tetragonal WRu₅Ga₄ [No. 123]
functional: r2SCAN
absorption of a small sphere in water (400 to 700 nm): 12 μm²/μm³
absorption of a small sphere in water (700 to 1350 nm): 7.5 μm²/μm³

orthorhombic SrZnOS [No. 62]
functional: HSE06
calculated least direct gap: 3.80 eV
calculated band gap with spin-orbit coupling: 3.79 eV

monoclinic Nd(HF)(BF₄)₂F [No. 11]
functional: r2SCAN
field gradient Vzz (H): 3.17 ×10²¹ V/m²
field gradient's asymmetry (H): 0.03
quadrupole coupling size (H): 0.219 MHz
highest NQR line (H): 0.166 MHz

orthorhombic AgCu₅S₄ [No. 59]
functional: r2SCAN
interband ε2 (0.5 eV): 29
interband ε2 (0.75 eV): 16
interband ε2 (1 eV): 8.3
interband ε2 (1.25 eV): 5.2
interband ε2 (1.5 eV): 3.5
interband ε2 (2 eV): 1.7

monoclinic ordered Cs₀.₅K₀.₅FeI₄ [No. 12]
functional: r²SCAN+U+rVV10 shifted to the HSE06 gap
refractive index at 589 nm (at 23° from c): 2.24
refractive index at 589 nm (along b): 2.26
refractive index at 589 nm (at 13° from a): 2.31

La2Pd5Ge [I4mm]
functional: r2SCAN
states at the Fermi level: 0.14 per eV per atom

monoclinic InCrF₄ [No. 15]
functional: r²SCAN+U
electron mass (along c): 1.2 m_e
electron mass (along b): 1.3 m_e

monoclinic C₉H₆Cu₃O₉ [No. 11]
functional: r²SCAN+rVV10
mean electron mass: 7.10 m_e